Task: estimate the r²SCAN result for tetragonal Ca2Pt3InAl4 (#115).
Answer: number of electrons in occupied 5d states per Pt atom 9.1, DOS-weighted average of E − EF over occupied Pt 5d states -3.78 eV, number of electrons in occupied 5s states per In atom 1.0, DOS-weighted average of E − EF over occupied In 5s states -6.64 eV, number of electrons in occupied 5p states per In atom 2.5 and DOS-weighted average of E − EF over occupied In 5p states -3.54 eV

Q: What does r²SCAN give for La2Pd3PtSn2 (P3m1)?
A: The number of electrons in occupied 5d states per La atom is 2.0, the DOS-weighted average of E − EF over occupied La 5d states is -2.64 eV, the number of electrons in occupied 4f states per La atom is 0.2, the DOS-weighted average of E − EF over occupied La 4f states is -2.23 eV, the number of electrons in occupied 4d states per Pd atom is 9.3 and the DOS-weighted average of E − EF over occupied Pd 4d states is -3.20 eV.